First-principles data

intermetallic Co₂Pt (Pnma, no. 62), (100) surface plane, 5.1 Å thick film / DFT (LDA) / vacuum work function: 4.93 eV
intermetallic Sc₄PtNi₂Au (R3̄m, no. 166), (112̄0) surface plane, 9.1 Å thick film / DFT-HSE06 / N(E) within ~0.2 eV of EF: 0.531 states/eV per atom
V2CuGa (P21/m), (010) surface, 9.4 Å film / vdW-DF2 / N(E) within ~0.2 eV of EF: 0.783 states/eV per atom
HBiSe₂O₆ (Cc, no. 9), free-standing 2D crystal, 3L / PET-MAD-S 1.6+D3(BJ) (machine-learned potential) / energy of cleavage: 0.37 J/m²
BiSbSe₃ (Pmn2₁, no. 31) / r²SCAN+D3(BJ) / lattice parameter a: 4.052 Å / cell parameter along the b axis: 12.06 Å / lattice parameter c: 11.53 Å
Mg₃PdAl₃Ge₂ (magnesium palladium aluminum germanide) (P6̄2m, no. 189), (101̄0) surface plane, 11.7 Å thick film / DFT-PBEsol / γ_surf: 0.97 J/m²
intermetallic Ba₅Ga₅Sn (P6̄m2, no. 187) / OFR2 / N(E) within ~0.4 eV of EF: 0.408 states/eV per atom
intermetallic Pt₅PdCu₄ (P4/mmm, no. 123), (110) surface plane, 3.9 Å thick film / DFT-PBEsol (remark: doubtful) / N(E) within ~0.2 eV of EF: 1.488 states/eV per atom
intermetallic Hf₃IrAu₂Al₃ (P6̄2m, no. 189), (101̄0) surface plane, 17.3 Å thick film / HISS / vacuum work function: 3.67 eV
CuMoO₄ (copper molybdenum oxide) (Cmcm, no. 63) / DFT-PBEsol / largest atomic spin magnetic moment: 0.625 μ_B
CsBi₂Br₇ (cesium bismuth bromide) (P1̄, no. 2), neutral Br self-interstitial (Brᵢ), cell size N_atoms = 40 / DFT-PBEsol / net spin magnetic moment per cell: 1 μ_B / largest atomic spin magnetic moment: 0.421 μ_B
In₅N₂As₂Sb (Cm, no. 8) / r²SCAN+rVV10 / calculated bandgap energy: 0.00 eV
D019 WIr₃, (0001) surface plane, 8.8 Å thick film / DFT-r2SCAN / N(E) within ~0.2 eV of EF: 0.697 states/eV per atom
intermetallic Sc₂NiAl, (110) slab, film thickness ~9 Å / DFT (LDA) / vacuum work function: 3.40 eV
intermetallic SrCaAu₂Sn₂ (P3̄m1, no. 164), (112̄0) surface plane, 9.6 Å thick film / optB86b-vdW / vacuum work function: 4.02 eV
ZrTiO₄ (zirconium titanium oxide) (C2/m, no. 12), (001) surface plane, 7.2 Å thick film / DFT-r2SCAN / average nearest-neighbour interatomic distance: 1.932 Å / distance between the top and bottom atomic planes of the slab: 7.225 Å / shortest interatomic distance d_min: 1.853 Å